| Crystal | System | Method | Remark | Result |
|---|---|---|---|---|
| AlN(0001) with 0.75 ML NH$_2$ and 0.25 ML NH$_3$ together capping every top Al atom | F atom (no bond to the surface; accepting 2 H bonds from N) of reacted ClF3 (split into ClF2 (with no bond to the surface) and F (on H)), θ = 1.00 nm⁻² | HSE06 ΔSCF on r²SCAN+rVV10 geometries | not checked against measurements; the slab has an unscreened polarization field; other products may be lower | core-level F 1s binding-energy shift relative to F bonded to Cl in gaseous ClF$_3$, a mean over 3 such atoms -6.50 eV |
| amorphous indium gallium zinc oxide with an atomic ratio of In:Ga:Zn = 1:3:6 | Zn atom (bonded to 5 O; 2.70 Å from the defect) at interstitial H (charge -1; as a hydroxyl; nearest metals Zn at 2.6 Å, Zn at 2.6 Å, Zn at 2.6 Å, Ga at 2.7 Å and Zn at 2.7 Å) | DFT-r2SCAN | not checked against measurements; a learned potential made the glass; metals trap two of the electrons, and in HSE06 such forms are almost never as stable as charge +1; includes a lasting rearrangement of the glass; without the cell's charged background, about 0.2 eV higher per unit of positive charge; with the core hole its sign may differ | initial-state Zn 1s core-level binding energy shift relative to the Zn average in the defect-free film 0.17 eV; initial-state contribution to the Zn 1s binding energy shift, referenced to the same atom with no defect present 0.32 eV |
| amorphous SiO2 with 4.1 F per nm² | C atom (in CF2; bonded to 2 F, and to O and Si of the surface) of reacted CF2 (inserted into a surface Si-O bond), coverage 0.69 per nm² | PBEsol ΔSCF on r²SCAN+rVV10 geometries | not checked against measurements; one small patch, and a learned potential made the glass; the surface is metastable, as it has a lower form; other products may be lower | shift in C 1s core ionisation energy relative to carbon attached to 2 F in CF$_2$ gas -1.61 eV |
| hexagonal GaN | nearest-neighbor Mn$_{Ga}$–H$_{i}$ pair, charge +1, spin 2, about Cs symmetry, nucleus: Mn with 4 N at 1.89 to 2.43 Å, 1 H at 1.94 Å and 2 Ga at 2.72 Å, part of the defect and with the most spin | r²SCAN on HSE06 geometries | - | Voronoi spin population of the atom 3.587 electrons |
| fluorine-terminated m-HfO$_2$(001) with a bridging F density of 7.6 nm⁻² | F atom (bonded to Cl, and to Hf of the surface) of intact adsorbed ClF3, θ = 0.95 nm⁻² | PBEsol ΔSCF on r²SCAN+rVV10 geometries | not checked against measurements; one of several forms of this termination; the surface is metastable, as it has a lower form; at best metastable, as a reacted form is lower; less sure, as electrons probably drifted into a level that the hole pulls down | F 1s core-level shift relative to F bonded to Cl in gas-phase ClF$_3$ (heavy-atom neighbor at 1.71 Å) -0.85 eV |
| Mg impurity at the hcp Ru (11$\bar{2}$4)[1$\bar{1}$00] symmetric tilt GB | solute coverage of 1.55 nm⁻² | RPBE | the same calculation in r2SCAN missed its lab check | minimum segregation energy over all sites, relative to the most stable bulk Ru site (negative if bound) -1.01 eV |
| β-Si3N4(0001) with 6.0 NH2 and 6.0 NH per nm², after 4.0 exchanges per nm² of NH2 for Cl | one impact of a neutral 25 eV Ar atom, incident along the normal, on a line that passes 1.45 Å from Cl 0.3 Å above the top and 1.65 Å from H 0.8 Å below the top, slab at 0 K | r²SCAN molecular dynamics | one trajectory, not a mean | max. recoil energy (target N atoms) 4.09 eV; max. recoil energy (target H atoms) 0.79 eV; max. recoil energy (target Cl atoms) 6.13 eV |
| Si$_3$N$_4$ with an overlayer of SiO$_2$ | Si dangling bond (backed by three N) with Sb in place of the Si (charge +1; spin moment 1 μB; 6.7 Å into the amorphous Si3N4 from the interface; nearest its centre are Sb at 0.0 Å, N at 2.0 Å and N at 2.0 Å) in a stack | PBEsol on HSE06 geometries | atoms' shifts narrowly missed their lab check; one small model of the interface | mean initial-state N 1s core-electron binding energy shift (ΔCEBE) induced by the defect on 2 atoms lying 2.0 Å from its centre 0.77 eV; initial-state N 1s binding energy shift due to the defect, for a single atom 2.1 Å from the defect centre 0.63 eV; initial-state N 1s binding energy shift due to the defect, for a single atom 2.5 Å from the defect centre 1.68 eV; initial-state N 1s binding energy shift due to the defect, for a single atom 2.6 Å from the defect centre 1.05 eV; initial-state Si 2p binding energy shift due to the defect, for a single atom 2.8 Å from the defect centre 0.45 eV; initial-state Si 2p binding energy shift due to the defect, for a single atom 2.9 Å from the defect centre 0.63 eV |